DFT results

1. ordered InGa0.5Al0.5O3 [P-6m2], Sn_In center, 1 in 6: PBEsol lattice parameter a 3.296 Å, unit cell dimension c 12.11 Å, mean distance between the dopant and its 6 nearest neighbours 2.118 Å, relative change in volume per atom 1.199 %
2. HgTe [F-43m]: PBE lattice parameter a 6.656 Å; vs measured: a = 6.43 Å (zincblende, 298 K)